triclinic C₂₀H₂₀Cl₂MnN₄O₂ (space group P-1) | r2SCAN+rVV10 | elastic constant C44: 20.5 GPa | elastic constant C55: 1.7 GPa | elastic constant C66: 4.9 GPa | elastic constant C14: -0.6 GPa | elastic constant C15: -0.1 GPa | elastic constant C16: 0.4 GPa